First-principles data

A 2D slab of antimony(III) telluride (Sb₂Te₃) was studied in LAK, where its VBM depth below vacuum equals 4.75 eV. A sheet of MoO3 was studied in revPBE, where its VBM depth below vacuum equals 8.43 eV. Within DFT (PBEsol), a 2D slab of ordered AlTe₀.₂₅Se₀.₂₅S₀.₅ (remark: doubtful) is found to have a VBM depth below vacuum of 5.29 eV. A 2D slab of W₂MoS₅Se was studied in r2SCAN+rVV10 (remark: doubtful), where its VBM depth below vacuum equals 6.04 eV. Within DFT (PBEsol), a 2D slab of hafnium titanium tin sulfide Hf₂TiSnS₈ is found to have a VBM depth below vacuum of 6.31 eV. A 2D slab of gallium(II) selenide (GaSe) (uniaxial ε = +1.5% along the shortest lattice translation) was studied in DFT (PBEsol), where its VBM depth below vacuum equals 5.85 eV. A 2D slab of ordered MoS₀.₅Se₁.₅ (uniaxial ΔL/L0 = +1% along the in-plane direction orthogonal to a shortest lattice vector) was studied in DFT (PBE) (remark: doubtful), where its VBM depth below vacuum equals 5.36 eV. A 2D slab of molybdenum diselenide (MoSe₂) (εyy = +2.4%, other strain components zero, y in-plane and ⊥ shortest lattice vector) was studied in HSE03, where its VBM depth below vacuum equals 5.66 eV. A 2D slab of ordered In₀.₅Ga₀.₅S (lattice fixed to that of InGaSe₂) was studied in HSE06 hybrid DFT (remark: doubtful), where its VBM depth below vacuum equals 6.72 eV. A 2D slab of GaTeCl was studied in HSE06 hybrid DFT, where its VBM depth below vacuum equals 7.18 eV. A 2D slab of ordered SnS₁.₂₅Se₀.₇₅ (uniaxial ΔL/L0 = +1% along the in-plane direction orthogonal to a shortest lattice vector) was studied in HSEsol (remark: doubtful), where its VBM depth below vacuum equals 6.68 eV. A 2D slab of TiSSe (lattice fixed to that of SnSSe) was studied in rSCAN (remark: doubtful), where its VBM depth below vacuum equals 6.25 eV.